| Formula | Symmetry | Method | Lowest ω<sub>opt</sub>(Γ) (< 0 if imaginary) [cm-1] |
|---|---|---|---|
| Al<sub>4</sub>NAs<sub>2</sub>P | P3m1, trigonal | DFT (r2SCAN) | 59.85 |